Calculated properties

hybrid DFT (HSE06) run on La2PtGe3 (Pmm2) finished: calculated Eg = 0.0 eV
vdW-DF3-opt1 run on iron disilicide (FeSi2) (P4/mmm, #123), +2% uniaxial strain along [001], other dimensions held finished: calculated Eg = 0.0 eV [measured: unstrained FeSi2 (β, Cmce): band gap = 0.85 eV (direct, approximate)]
DFT (r2SCAN) run on In5N4P (R3m, #160), at 5 GPa finished: calculated Eg = 0.0 eV
vdW-DF2 run on Mo2Ge (P-3m1, #164) finished: calculated Eg = 0.0 eV
evGW0@r2SCAN run on Ag2GeTe2Se (Cmc21, #36) finished: calculated Eg = 0.6 eV
PBE0 run on CaAg2S2 (I4/mmm, #139) finished: calculated Eg = 2.0 eV
HISS run on CsLiGeF6 (P312, #149) finished: calculated Eg = 9.7 eV
hybrid DFT (HSE06) run on BaCaAg2Sn2 (Imm2, #44), -2.25% biaxial strain in the (100) plane, other dimensions held finished: calculated Eg = 0.0 eV